Task: estimate the PET-MAD corrected by r2SCAN, by classical dynamics result for KNa2AlH6 [R3] (element: Na, temperature: 600, vacancies: 2).
Answer: activation energy for Na diffusion with 2% Na vacancies from MD with a DFT-corrected potential 0.40 eV